First-principles data

- amorphous InGaZnO4 (cooled at 3 K/ps), Zn atom (bonded to 4 O; 2.66 Å from the defect) at an O vacancy holding one H (charge +1; as H on metal; the missing O was bonded to 3 In and 1 Zn; nearest metals In at 2.1 Å, In at 2.1 Å, In at 2.5 Å, Zn at 2.7 Å and Ga at 3.1 Å): r2SCAN (remark: such values missed their lab check; a learned potential made the glass) nuclear quadrupole coupling constant C_Q of ⁶⁷Zn 21.6 MHz, asymmetry parameter of the nuclear quadrupole interaction 0.66